formula; space group; case; method; result
AgAuIn2; P4/mmm; at 10 GPa; DFT (LDA); volume 17.7 Å³ per atom
hexagonal SrHOBr; P6₃mc; lattice parameters set to SrHOCl values; DFT (r2SCAN); "mean distance to the nearest neighbour 1.803 Å; mean distance from the Br site to its 13 nearest neighbours 3.186 Å"
cubic CsRbS; F-43m; -; PET-MAD-S 1.6 (machine-learned potential); volume 42.3 Å³ per atom
tetragonal Ga₄PAs₃; P-4m2; -; DFT (r2SCAN); "density 5.024 g/cm³; mean distance to the nearest neighbour 2.423 Å; lattice constant a 3.971 Å; lattice constant c 11.21 Å; mean distance from the Ga site to its 4 nearest neighbours 2.430 Å"